CdZnIn4O8 (cadmium zinc indium oxide) in R3m (+1.6% biaxial strain in the (0001) plane) was studied in MACE-MPA-0 (machine-learned potential), where its minimum optical phonon frequency ω_min at the Γ point (imaginary modes negative) equals 70.56 cm^-1.

Cs2Ag2TiTe4 in C222 was studied in MACE-MPA-0 (machine-learned potential), where its minimum optical phonon frequency ω_min at the Γ point (imaginary modes negative) equals 24.49 cm^-1.

Ga5N2P2Sb in R3m was studied in GGA-PBEsol, where its minimum optical phonon frequency ω_min at the Γ point (imaginary modes negative) equals 29.92 cm^-1.

K2SnSe3 (potassium tin selenide) in P-1 (-0.5% biaxial strain in the (001) plane) was studied in r²SCAN, where its minimum optical phonon frequency ω_min at the Γ point (imaginary modes negative) equals 37.00 cm^-1, its ⟨ε_∞⟩ equals 4.175 and its n_∞ (orientational average) equals 2.043.

WRuNi2 in I4/mmm was studied in GGA-PBEsol, where its minimum optical phonon frequency ω_min at the Γ point (imaginary modes negative) equals 122.7 cm^-1, its ρ_ph(300 K) in the ab plane equals 37.38 μΩ-cm, its phonon-limited electrical resistivity ρ_c at 300 K equals 31.03 μΩ-cm, its λ equals 0.538 and its mean free path l_e of conduction electrons at 300 K equals 3.305 nm.

BaIn2Ga2 intermetallic in I4/mmm (+1.2% biaxial strain in the (110) plane) was studied in r²SCAN, where its minimum optical phonon frequency ω_min at the Γ point (imaginary modes negative) equals 45.86 cm^-1.

Within PET-OMAD-S (machine-learned potential), Ti2TaNb3 intermetallic in Cmmm (on the lattice of Ti2TaMo3) is found to have a minimum optical phonon frequency ω_min at the Γ point (imaginary modes negative) of 85.39 cm^-1.

CsTaOBrCl3 in P1 was studied in SevenNet-l3i5+D3(BJ) (machine-learned potential), where its minimum optical phonon frequency ω_min at the Γ point (imaginary modes negative) equals 30.00 cm^-1.